DFT results

With PBEsol on r2SCAN+rVV10 geometries, we obtain for a free-standing (0001) film of 7 cation layers cut from wurtzite (P63mc) ZnO (2×2 cell, with 2 × (OH⁻ added on the positive face and H⁺ added on the negative face), doped with 1 Be for Zn per 36 Å² cell, dopants in the outermost cation layer at the polarization's negative face) (remark: not checked against measurements) a solution energy (taking up wurtzite BeO and giving off wurtzite ZnO) of 0.405 eV per Be.